r2SCAN+U run on GaCrTeO6 [P42nm, tetragonal] finished: electron density of states mass = 0.42 m_e, effective density of conduction states at 300 K = 6.8e+18 per cm³, distance to the next conduction band of its spin = 0.64 eV, hole mass = 13 m_e, hole density of states mass = 12 m_e, effective density of valence states at 300 K = 9.8e+20 per cm³
r2SCAN+rVV10 run on GdSbTe3 [R3m, rhombohedral] finished: electron density of states mass = 1.8 m_e, effective density of conduction states at 300 K = 6.2e+19 per cm³, distance to the next conduction band of its spin = 0.13 eV, hole mass = 0.59 m_e, hole density of states mass = 1.2 m_e, effective density of valence states at 300 K = 3.4e+19 per cm³
r2SCAN+U run on KCeO2 [R-3m, rhombohedral] finished: electron density of states mass = 1.8 m_e, effective density of conduction states at 300 K = 6.1e+19 per cm³, distance to the next conduction band of its spin = 0.00 eV, hole mass = 30 m_e, hole density of states mass = 23 m_e, effective density of valence states at 300 K = 2.8e+21 per cm³
r2SCAN+rVV10 run on YAgTeS [P21, monoclinic] finished: electron density of states mass = 0.83 m_e, effective density of conduction states at 300 K = 1.9e+19 per cm³, distance to the next conduction band = 0.09 eV, hole mass = 0.50 m_e, hole density of states mass = 0.51 m_e, effective density of valence states at 300 K = 9.2e+18 per cm³